First-principles data

Compound	Symmetry	System	Functional	Remark	Result
Sr3In	P4/mmm	-	GGA-PBEsol	-	density of states within about 0.2 eV of the Fermi level 1.023 states/eV per atom; mean Fermi velocity 3.282 10⁵ m/s; shear modulus (Hill average) 10.48 GPa; Young's modulus (Hill average) 26.35 GPa; elastic constant C11 33.03 GPa; elastic constant C12 8.89 GPa
In8As5Sb3	R3m	-	r²SCAN	-	formation energy -0.31 eV per atom
In$_{4}$NP$_{3}$	Pmm2, no. 25	-	GGA-PBEsol	-	volume 22.5 Å³ per atom
Pd$_{8}$Te	I4/mmm, no. 139	ε_[001] = -2%, uniaxial	PET-OMat-S (machine-learned potential)	without LO-TO splitting	highest zone-center phonon 178 cm⁻¹
Ge2SnS4	C2/m	-	DFT-LDA	-	computed band gap 0.00 eV
RbMgSbCl$_{6}$	P312, no. 149	using the RbMgSbBr$_{6}$ cell parameters	DD-r2SCANH	-	computed smallest direct gap 6.015 eV
CaRuCuSi$_{2}$	I$\bar{4}$m2, no. 119	-	MACE-MPA-0 (machine-learned potential)	without LO-TO splitting	highest zone-center phonon 325 cm⁻¹
SrZrO$_{2}$Te	P4mm, no. 99	-	r²SCAN	-	volume 21.5 Å³ per atom